Calculated properties

crystal, space group, case, functional, result
Ba3VO5, I4/mcm, -, r2SCAN+U+rVV10, volume per atom 17.2 Å³/atom
monoclinic ScNi3As2, "C2/m, monoclinic", H interstitial defect (H_i), DFT-r2SCAN, interstitial hydrogen binding energy 0.15 eV; ΔV_rel(H_i) 2.0 Å^3; change in total magnetic moment of the cell on adding one H atom 0.00 Bohr magnetons
orthorhombic Ho8NiCu8Pb7, "Fmm2, orthorhombic", -, DFT-r2SCAN, E_form -0.41 eV/atom
tetragonal BaMg2In2, "I4/mmm, tetragonal", -, DFT-r2SCAN, magnetic moment per atom 0.00 μB per atom